DFT (PBEsol) predicts that tetragonal Al2CuNi (space group No. 123) has a mass density of 5.977 g/cm³, a nearest-neighbor distance averaged over all atoms of 2.515 Å, a unit cell dimension a of 4.114 Å, a unit cell dimension c of 2.892 Å and a mean Ni-site bond distance (CN = 12) of 2.643 Å.
DFT (PBEsol) gives tetragonal GaY3N4 (space group No. 115) a mass density of 5.080 g/cm³, a nearest-neighbor distance averaged over all atoms of 2.162 Å, a unit cell dimension a of 3.601 Å, a unit cell dimension c of 9.895 Å and a mean Y-site bond distance (CN = 4) of 2.241 Å.
DFT (PBEsol) predicts that MgCdS2 (space group P-4m2) has a mass density of 3.543 g/cm³, a nearest-neighbor distance averaged over all atoms of 2.465 Å, a unit cell dimension a of 4.068 Å, a unit cell dimension c of 5.688 Å and a mean S-site bond distance (CN = 4) of 2.482 Å.
DFT (PBEsol) gives Mg3N (space group P6322) a mass density of 2.244 g/cm³, a nearest-neighbor distance averaged over all atoms of 2.170 Å, a unit cell dimension a of 5.390 Å, a unit cell dimension c of 5.113 Å and a mean Mg-site bond distance (CN = 2) of 2.170 Å.
DFT (PBEsol) predicts that Cs4ICl3 (space group Im-3m) has a mass density of 4.260 g/cm³, a nearest-neighbor distance averaged over all atoms of 3.645 Å, a unit cell dimension a of 8.417 Å, an average distance from Cl to its 8 nearest neighbors of 3.645 Å and an average distance from I to its 8 nearest neighbors of 3.645 Å.
DFT (PBEsol) predicts that tetragonal Ga2RuNb (space group No. 119) has a mass density of 9.301 g/cm³, a nearest-neighbor distance averaged over all atoms of 2.737 Å, a unit cell dimension a of 3.871 Å, a unit cell dimension c of 7.947 Å and a mean Ga-site bond distance (CN = 12) of 2.761 Å.
r2SCAN meta-GGA predicts that rhombohedral Cd2STe (space group No. 166) has a mass density of 6.594 g/cm³, a nearest-neighbor distance averaged over all atoms of 2.846 Å, a unit cell dimension a of 4.079 Å, a unit cell dimension c of 20.16 Å and a mean Cd-site bond distance (CN = 6) of 2.896 Å.
DFT (PBEsol) predicts that cubic Sn7Ge (space group No. 215) has a mass density of 5.638 g/cm³, a nearest-neighbor distance averaged over all atoms of 2.739 Å, a unit cell dimension a of 6.433 Å, an average distance from Ge to its 4 nearest neighbors of 2.692 Å and an average distance from Sn to its 4 nearest neighbors of 2.800 Å.
As measured, unstrained Na2Te (Fm-3m) has a density of 2.9 g/cm³. DFT (PBEsol) predicts that Na2Te (space group Fm-3m) (-0.8% uniaxial strain along [110]) has a mass density of 3.049 g/cm³, a nearest-neighbor distance averaged over all atoms of 3.125 Å, a shortest Te nearest-neighbour distance of 3.125 Å, a longest center-to-vertex distance in the Te coordination polyhedron of 3.138 Å and an average lateral strain of 0.207 %.
DFT (PBEsol) gives TiSiCN (space group P4/mmm) a mass density of 4.597 g/cm³, a nearest-neighbor distance averaged over all atoms of 2.072 Å, a unit cell dimension a of 2.981 Å, a unit cell dimension c of 4.144 Å and a mean Si-site bond distance (CN = 6) of 2.096 Å.
Experimentally, CdBa (Pm-3m) has a = 4.207 Å (CsCl type). DFT (PBEsol) predicts that cubic CdBa (space group No. 221) has a mass density of 5.816 g/cm³, a nearest-neighbor distance averaged over all atoms of 3.591 Å, a unit cell dimension a of 4.147 Å and a mean Cd-site bond distance (CN = 8) of 3.591 Å.
DFT (PBEsol) gives cubic Li3NaF4 (space group No. 221) a mass density of 2.645 g/cm³, a nearest-neighbor distance averaged over all atoms of 2.111 Å, a unit cell dimension a of 4.221 Å, an average distance from Li to its 6 nearest neighbors of 2.111 Å and an average distance from Na to its 6 nearest neighbors of 2.111 Å.
In experiments on unstrained ZnTe (zincblende, F-43m), the density is 5.64 g/cm³. DFT (PBEsol) predicts that ZnTe (space group F-43m) (+1.6% biaxial strain in the (001) plane) has a mass density of 5.673 g/cm³, a nearest-neighbor distance averaged over all atoms of 2.638 Å, a shortest Te nearest-neighbour distance of 2.638 Å, a longest center-to-vertex distance in the Te coordination polyhedron of 2.638 Å and a lattice strain perpendicular to the (001) planes of -1.869 %.
In the lab, unstrained AuIn2 (Fm-3m) shows a density of 10.3 g/cm³. DFT (PBEsol) predicts that AuIn2 (space group Fm-3m) (+2% uniaxial strain along [110]) has a mass density of 10.08 g/cm³, a nearest-neighbor distance averaged over all atoms of 2.825 Å, a shortest In nearest-neighbour distance of 2.825 Å, a longest center-to-vertex distance in the In coordination polyhedron of 2.850 Å and an average lateral strain of -0.596 %.
DFT (PBEsol) gives trigonal PtAg (space group No. 164) a mass density of 16.07 g/cm³, a nearest-neighbor distance averaged over all atoms of 2.768 Å, a unit cell dimension a of 2.768 Å, a unit cell dimension c of 9.431 Å and a mean Pt-site bond distance (CN = 12) of 2.804 Å.
r2SCAN meta-GGA predicts that tetragonal Cu2Ru (space group No. 139) has a mass density of 10.28 g/cm³, a nearest-neighbor distance averaged over all atoms of 2.535 Å, a unit cell dimension a of 2.535 Å, a unit cell dimension c of 11.47 Å and a mean Ru-site bond distance (CN = 12) of 2.615 Å.